Simulation summary

FeRh4ZnAl2 in P4/mmm by DFT (r2SCAN) → magnetisation 0.50 T, spin polarisation at Fermi level -10 %
LaPd2Al9 in I4_1/amd by DFT (r2SCAN) → electrons per atom (filled shells, Al 3p) 2.1, band centre from the Fermi level (filled shells, Al 3p) -4.24 eV